## MoSiC2 (space group P-4m2)
r²SCAN results
D(E) averaged from about 0.4 eV below to about 0.4 eV above EF: 0.638 states/eV per atom